Task: estimate the r²SCAN+rVV10 result for tetragonal Br2 Hg1 Se2 Zn2 (P-4m2).
Answer: cell volume per atom 27 Å³ per atom

Task: estimate the r²SCAN result for G-phase Nb6Ni16Ge7.
Answer: calculated energy gap 0.0 eV

Q: What does r²SCAN+rVV10 give for orthorhombic Br1 I3 Sr2 (Pmc21)?
A: The K0 is 21 GPa.

Q: What does derived from a calculation of effective masses (r²SCAN on HSE06+D3's structure, without spin-orbit coupling) give for orthorhombic Ge1 Te4 Th1 (Cmc21)?
A: The r²SCAN mean in-plane hole mass is 1.22 m0.

Task: estimate the r²SCAN result for orthorhombic Ca3 Zn1 (Cmcm).
Answer: cell volume per atom 34 Å³ per atom

Q: What does HSE give for orthorhombic H4 Si5 (Imma)?
A: The calculated energy gap is 2.0 eV.

Q: What does r²SCAN give for Rh2As (Fm-3m)?
A: The r2SCAN resistivity of a square wire of width 8 nm at 300 K is 17.9 μΩ-cm.

Task: estimate the r²SCAN+D4 result for hexagonal Ne1 P2 (P63/mmc).
Answer: net spin moment 0.0 μ_B/atom

Task: estimate the GGA-PBEsol result for tetragonal B1 La1 Si2 Tc2 (P4/mmm).
Answer: direction-averaged CLTE (PBEsol, full QHA, T = 300 K) 7.1 ppm/°C and fraction of the positive thermal expansion canceled by negative-Grüneisen modes at 300 K (PBEsol) 0.0 %

Task: estimate the r²SCAN result for Lu(SeO3)F (P21/m).
Answer: optical dielectric constant 2.90, lowest optical phonon frequency at Γ 47 cm^-1 and highest zone-centre phonon wavenumber with the longitudinal-optical (LO) correction 907 cm^-1

Task: estimate the LDA result for monoclinic K1 O1 Rb2 S3 Ta1 (Cm).
Answer: cell volume per atom 26 Å³ per atom

Q: What does r²SCAN give for cubic Ir1 La1 Si1 (P213)?
A: The E_form is -1.1 eV per atom.

Q: What does HSE give for monoclinic Cd3 Te4 Zn1 (C2)?
A: The calculated minimum direct energy gap is 1.72 eV.

Task: estimate the r²SCAN result for hexagonal Nb1 O2 (P63/mmc) (remark: the magnetic order is undecided).
Answer: largest local moment 0.29 Bohr magnetons, net magnetization 0.00 T, modulus of the electron spin polarization P(EF) 0.0 % and E(lowest non-FM order) − E(FM) -2 meV per magnetic atom

Task: estimate the HSE result for HfSiO4 (I41/amd).
Answer: calculated minimum direct energy gap 7.63 eV

Q: What does GGA-PBEsol give for hexagonal Au5 Cu1 (P-62m)?
A: The electron-phonon-coupling-weighted log-average phonon energy is 9.0 meV and the twice the first moment of the Eliashberg function α²F(ω) is 27 meV².